First-principles data

Cs<sub>3</sub>LuBr<sub>6</sub> in R-3c, rhombohedral by PBE → formation energy -1.88 eV per atom
Mn<sub>2</sub>Co<sub>4</sub>GaAl in P4/mmm, tetragonal by r²SCAN → formation energy -0.29 eV per atom
CsHf<sub>2</sub>Se<sub>6</sub> in Immm, orthorhombic by r2SCAN+rVV10 → formation energy -1.32 eV per atom
Sc<sub>5</sub>In<sub>3</sub> in R-3m, rhombohedral by r²SCAN → formation energy -0.42 eV per atom
SrHgTi<sub>2</sub>O<sub>6</sub> in Immm, orthorhombic by PBE → formation energy -2.49 eV per atom
NaLiLu<sub>2</sub>O<sub>4</sub> in C2/c, monoclinic by HSE06 → formation energy -2.93 eV per atom
CuAlSe<sub>2</sub> (copper aluminum diselenide) in Pmc2<sub>1</sub>, orthorhombic by HSE06 → formation energy -0.80 eV per atom
Li<sub>4</sub>TaO<sub>4</sub>F in C2/m, monoclinic by r²SCAN → formation energy -2.75 eV per atom
Li<sub>2</sub>Ca<sub>2</sub>La<sub>2</sub>Te<sub>5</sub> in Imm2, orthorhombic by PBE → formation energy -1.39 eV per atom
Na6OsO6 in R-3 by r²SCAN → formation energy -1.55 eV per atom
RbLiMoO<sub>4</sub> (rubidium lithium molybdate) in P2<sub>1</sub>3, cubic by r²SCAN → formation energy -2.31 eV per atom
Zr<sub>2</sub>FeH<sub>5</sub> in I4/m, tetragonal by r²SCAN → formation energy -0.42 eV per atom
LiIr<sub>2</sub>Al in Fm-3m, cubic by r²SCAN → formation energy -0.59 eV per atom
Na2CoSiO4 in Pc by PBE → formation energy -1.91 eV per atom
O3-LiMoO<sub>2</sub> by HSE06 → formation energy -1.83 eV per atom
CsRbO in P4/nmm, tetragonal by r2SCAN+rVV10 → formation energy -1.14 eV per atom